Calculated properties

| crystal | symmetry | functional | remark | heat of formation [eV/atom] |
|---|---|---|---|---|
| Cs3TaSe3Te | Cmc2_1, no. 36 | r²SCAN | - | -1.29 |
| Rb3O4F | I4/mmm, no. 139 | WC | doubtful: it includes the strain energy of another functional's geometry | -1.40 |
| Pt2Cu2Al | R-3m | AM05 | doubtful: it includes the strain energy of another functional's geometry | -0.12 |
| Ag8Cd | I4/mmm, no. 139 | HSE06 | - | -0.03 |
| Cd3Al2P4 | C2/c, no. 15 | GGA-PBEsol | - | -0.18 |
| Cu2HgGeSe3Te | Aem2, no. 39 | GGA-PBEsol | - | -0.18 |
| Sc2Au4Cd3 | P-3m1, no. 164 | PET-MAD-S 1.6 (machine-learned potential) | - | -0.53 |
| In3Al3As2Sb4 | P3m1, no. 156 | PET-OMAD-S (machine-learned potential) | - | -0.13 |
| Zn8SSe2Te5 | Pmm2 | GAM | doubtful: it includes the strain energy of another functional's geometry | -0.37 |
| Ag7Al | I4/mmm | PET-OMAD-S (machine-learned potential) | - | -0.04 |
| LiAgGaBO4 | I-4, no. 82 | GGA-PBEsol | - | -1.81 |
| AgCdGaTe3 | Cc, no. 9 | GGA-PBEsol | doubtful: it relaxed to a cell whose proportions differ from the given one's by over 8% | -0.27 |